Computed values

Q: What does harmonic transition-state theory on RPBE//rev-vdW-DF2 give for the surface reaction CH2NH2_ads → CHNH2_ads + H_ads on TiN(100), N/Ti termination?
A: The decadic logarithm of the forward rate coefficient in s⁻¹ at 200 °C is -2.4, the decadic logarithm of the forward rate coefficient in s⁻¹ at 300 °C is 0.4, the decadic logarithm of the forward rate coefficient in s⁻¹ at 400 °C is 2.3 and the log10 of the reverse rate constant in s⁻¹ at 300 °C, per site at unit coverages is 12.5.

Q: What does detailed balance with unit sticking on rev-vdW-DF2 give for CH2CHCHCH2 adsorbed on Ir(211) (remark: this method missed its lab check on binding energies)?
A: The log10 of the rate constant for desorption in s⁻¹ at 200 °C is -17.3, the log10 of the rate constant for desorption in s⁻¹ at 300 °C is -11.2 and the log10 of the rate constant for desorption in s⁻¹ at 400 °C is -6.9.

Task: estimate the ωB97M-V//ωB97X-D3(BJ) result for the reaction GaOI(g) + e⁻ → GaO(g) + I⁻(g) (remark: not checked against measurements).
Answer: thermochemical onset at 0 K -0.55 eV

Q: What does r2SCAN+rVV10 give for tricarbonyl(1,3-cyclohexadiene)ruthenium adsorbed on amorphous SiO2 with 2.1 OSiMe3 and 2.1 OH per nm² (coverage 0.69 per nm², intact) (remark: one small patch, and a learned potential made the glass; the surface is metastable, as it has a lower form)?
A: The deformation energy of the surface is 0.05 eV, the adsorbate deformation energy is 0.02 eV, the ΔE_int of the deformed adsorbate and slab is -0.85 eV and the nonlocal correlation contribution to the adsorption energy (dispersion) is -0.56 eV.

Q: What does r²SCAN give for C_{Al}–O_{i} in corundum (aluminum(III) oxide) (charge -1) (remark: such values missed their lab check, which had only other elements)?
A: The initial-state ΔBE(Al 2p) vs. defect-free crystal (single atom at r = 2.8 Å from defect center) is -0.36 eV, the initial-state Al 2p core-level binding-energy shift relative to the perfect crystal (single atom 2.9 Å from the defect center, lower value of the 2 inequivalent sites at that distance) is -0.15 eV, the initial-state Al 2p core-level binding energy shift relative to the pristine crystal for an atom 2.9 Å from the defect center (higher value of 2 inequivalent site types at that distance) is -0.04 eV, the initial-state ΔBE(Al 2p) vs. defect-free crystal (single atom at r = 3.0 Å from defect center) is -0.50 eV, the initial-state ΔBE(Al 2p) vs. defect-free crystal (single atom at r = 3.1 Å from defect center) is -0.93 eV and the initial-state Al 2p core-level binding-energy shift relative to the perfect crystal (single atom 3.2 Å from the defect center, lower value of the 2 inequivalent sites at that distance) is -0.74 eV.

Q: What does HSE06 on r2SCAN+rVV10 geometries give for a vacancy of Ba paired with a vacancy of O at the 180° domain wall on (100) in tetragonal BaTiO3 (with a and b clamped to SrTiO3, charge 0, defect at (0, 0, 0) and (-0.5, -0.5, 0) of the non-polar parent's cell, one defect per 65 Å² of wall, wall moving held flat) (remark: not checked against measurements; the defect partly reverses its neighbours; may not be converged with the cell's length)?
A: The domain-wall step barrier through the defect, easier direction is 0.223 eV, the Ea for the wall step through the defect, harder direction is 0.237 eV, the highest overall energy barrier for domain-wall motion past the defect in the easier direction is 0.472 eV and the overall barrier to wall passage through the defect, higher-barrier direction is 0.506 eV.

Task: estimate the PBE0-D3(BJ)//ωB97X-D3(BJ) result for the gas-phase dissociation BH2(NMe3) → BH2 + NMe3 (remark: not checked against measurements).
Answer: energy required to break the bond at T = 0 K 1.74 eV

Q: What does scalar-relativistic r2SCAN give for an isolated Ar⁰–Ca⁰ atom pair (lowest electronic state found, relative to the separate atoms) (remark: not checked against measurements)?
A: The V(r = 0.5 Å) is 834.4 eV, the V(r = 0.6 Å) is 510.4 eV, the V(r = 0.7 Å) is 333.1 eV, the V(r = 0.8 Å) is 214.3 eV, the V(r = 0.9 Å) is 137.8 eV and the V(r = 1 Å) is 92.49 eV.

Q: What does r²SCAN give for regular Hf-O bond near the a-HfO2/a-Al2O3 interface (1.3 Å into the amorphous HfO2 from interface 1, total charge 0, reaction: Hf-O + H2 → Hf-H + H-O) (remark: one path at one site in one model; the bonds that change differ from those named; only H's modes are counted; not checked against measurements)?
A: The forward-barrier shift from zero-point motion with hydrogen is -0.079 eV, the zero-point vibrational energy (ZPVE) correction to the forward barrier height, deuterium case is -0.056 eV, the ZPVE correction to the reverse reaction barrier with H is -0.123 eV, the zero-point correction to the reverse barrier with deuterium is -0.087 eV, the ΔZPE of reaction for H is 0.044 eV and the zero-point energy correction to the reaction energy, with deuterium is 0.031 eV.

Q: What does ωB97X-D3(BJ) give for gaseous BCl3(PMe3)⁻ (doublet, in loosely held pieces, anion of: trichloro(trimethylphosphine)boron) (remark: the ion is at best metastable)?
A: The ZPVE is 3.272 eV.

Task: estimate the LAK on r2SCAN geometries result for a Zn atom (bonded to 4 O; 3.43 Å from the defect) at interstitial H (charge -1; as H on metal; nearest metals Zn at 1.8 Å, In at 1.8 Å, Ga at 2.6 Å, Zn at 2.9 Å and Zn at 3.0 Å) in amorphous In-Ga-Zn oxide (In:Ga:Zn = 1:3:2) (remark: such values missed their lab check; a learned potential made the glass; usually not the lowest form at this charge).
Answer: zinc-67 quadrupolar coupling C_Q 26.2 MHz

Task: estimate the r2SCAN-D4/SMD//B3LYP-D4 result for the cleavage of the Si–N bond of the silicon nitride cluster model Si(NHSiH3)2(OH)-NHSiH3 by HF in aqueous solution (3 further explicit waters, etchant at 1 mol/L, associative path) (remark: this method missed its lab check; the change with temperature is unreliable; ωB97M-V's Si-N barriers are far below those from measured etch rates).
Answer: lg(k/s⁻¹) per bond from Eyring theory at 80 °C and c(etchant) = 1 mol/L 4.8